First-principles data

Within r2SCAN, the gallium–hydrogen complex (Ga_Si–H_i) in 4H-carborundum (in its lowest form at each charge) (remark: the pair may not be bound; its two charges lie on unlike sites or axes; not checked against measurements) is found to have a (0/−2) transition level above the valence band of 2.15 eV, a d(E_T − E_V)/dp, 0/-2 level of -1 meV/GPa and a pressure coefficient of E_C − ε(0/-2) of 3 meV/GPa.

Within DD-r²SCAN, the gold–selenium complex (Au_Si–Se_Si) in diamond cubic elemental silicon (space group #227) (net spin 1 μB at charge 0 and 0 μB at charge -1) is found to have a (0/−1) acceptor level above the valence band of 0.98 eV and a (0/−1) acceptor level below the conduction band of 0.17 eV.

Pd on Zr's site in HfZrO4 (space group Cmmm) was studied in r²SCAN with HSE06 band edges (remark: less sure for a partly filled d or f shell; a charge may not be stable; the host's gap may be too narrow), where its (−3/−4) transition level above the valence band equals 4.25 eV and its (−3/−4) transition level below the conduction band equals 1.05 eV.

Within DD-r²SCAN, the carbon–tantalum complex (C_O–Ta_Hf) in o-hafnium dioxide (space group #29) (in its lowest form at each charge) (remark: its two charges lie on unlike sites or axes; not checked against measurements) is found to have a (+3/−1) transition level above the valence band of 3.21 eV, a d(E_T − E_V)/dp, +3/-1 level of -1 meV/GPa and a pressure coefficient of E_C − ε(+3/-1) of 12 meV/GPa.

The zinc–vacancy complex (Zn_Ga–V_Ga) in ZB gallium(III) arsenide (net spin 1 μB at charge -1 and 0 μB at charge -2) was studied in DD-r²SCAN (remark: the same atoms are lower as another defect; the spin is unsure; the pair isn't bound at some charges), where its (−1/−2) double acceptor level above the valence band equals 0.53 eV and its (−1/−2) double acceptor level below the conduction band equals 0.82 eV.

Within HISS, La on Zr's site in monoclinic ZrO2 (space group P21/c) (net spin 3 μB at charge +2 and 2 μB at charge +1) (remark: the same atoms are lower as another defect; the host itself traps this carrier about as well; this method missed its lab check) is found to have a (+2/+1) double donor level above the valence band of 0.85 eV and a (+2/+1) double donor level below the conduction band of 5.29 eV.

Within DD-RSH-CAM, interstitial Cl in beta-Ga2O3 (space group C2/m) (remark: a lower state may be missing; the carriers may be the host's own; a charge may not be stable; the host's gap may be too wide; this method missed its lab check) is found to have a (+3/+1) transition level above the valence band of 1.68 eV and a (+3/+1) transition level below the conduction band of 4.04 eV.

Within r²SCAN with HSE06 band edges, carbon replacing zinc in MgZnO2 (space group #26) (an ordered alloy) (remark: a charge may not be stable; the host's gap may be too narrow) is found to have a (+2/0) transition level above the valence band of 3.33 eV and a (+2/0) transition level below the conduction band of 0.53 eV.